Calculated properties

- (100)-oriented InPSr surface (Pnma, orthorhombic), 14.8 Å film: HSE (remark: doubtful: this k-mesh is coarse for a metal) work function Φ 4.06 eV
- (10-10)-oriented Al4Ir2LaPd surface (R-3m, rhombohedral), 6.1 Å film: GGA-PBEsol work function Φ 3.48 eV
- (100)-oriented BCo2 surface (I4/mcm, tetragonal), 9.8 Å film: HSE (remark: doubtful) work function Φ 3.85 eV
- (10-10)-oriented ScZn2 surface (P6_3/mmc, hexagonal), 9.0 Å film: GGA-PBEsol work function Φ 3.50 eV
- PdSe2, film with its surfaces parallel to the (11-20) planes, about 8 Å thick, with Sn for the outermost Pd: HSE (remark: doubtful) work function Φ 4.31 eV
- (101)-oriented B2C2Y surface (I4/mcm, tetragonal), 12.7 Å film: optB86b-vdW work function Φ 3.38 eV
- (110)-oriented Al3MnNi2 surface (P4/mmm, tetragonal), 5.9 Å film: optPBE-vdW work function Φ 4.83 eV
- (100)-oriented HfO4W surface (Cmmm, orthorhombic), 13.5 Å film: OFR2 work function Φ 4.43 eV
- In3Pt2, film with its surfaces parallel to the (0001) planes, about 11 Å thick, with Sn for the outermost In: optB88-vdW work function Φ 4.49 eV
- (001)-oriented Bi4SY5 surface (I4/m, tetragonal), 9.2 Å film: GGA-PBEsol work function Φ 3.62 eV
- F3OOs (Cmcm, orthorhombic), freestanding sheet, 2 layers: r2SCAN+D3(BJ) work function Φ 7.87 eV
- (10-10)-oriented Cu5Si surface (P-62m, hexagonal), 15.2 Å film: vdW-DF3-opt2 work function Φ 4.79 eV
- (100)-oriented NO5Sc5 surface (C2/m, monoclinic), 4.7 Å film: r²SCAN work function Φ 2.21 eV
- (110)-oriented AgO2Sr surface (C2/m, monoclinic), 14.3 Å film: GGA-PBEsol work function Φ 5.38 eV
- CuLaRuY, film with its surfaces parallel to the (110) planes, about 7 Å thick, with Au for the outermost Cu: rMS-RPBEl work function Φ 3.07 eV
- (11-20)-oriented CoNi2Pt2 surface (R3m, rhombohedral), 9.2 Å film: GGA-PBEsol work function Φ 4.87 eV
- (010)-oriented Se3Ta2 surface (P2_1/m, monoclinic), 6.7 Å film: HSE12 work function Φ 4.78 eV
- CuTiGe (P63mc), (11-20) surface, 4.1 Å film: GGA-PBEsol work function Φ 4.46 eV
- (101)-oriented CaSc4Zn5 surface (P4/mmm, tetragonal), 9.9 Å film: HSE work function Φ 3.46 eV
- AuTe4Y5, film with its surfaces parallel to the (001) planes, about 9 Å thick (on the ordered crystal's own axes): GGA-PBEsol work function Φ 3.21 eV
- NbS5V (P2_1/m, monoclinic), freestanding sheet, 1 layer: vdW-DF2 work function Φ 5.19 eV
- (110)-oriented Co2CuTi3 surface (P4/mmm, tetragonal), 4.2 Å film: r²SCAN (remark: doubtful) work function Φ 4.00 eV
- Au6Sn2Bi (C2/c), (001) surface, 14.0 Å film: HSE work function Φ 4.31 eV
- (0001)-oriented CaCu3Mg3 surface (P6_3/m, hexagonal), 4.2 Å film: SG4 work function Φ 2.78 eV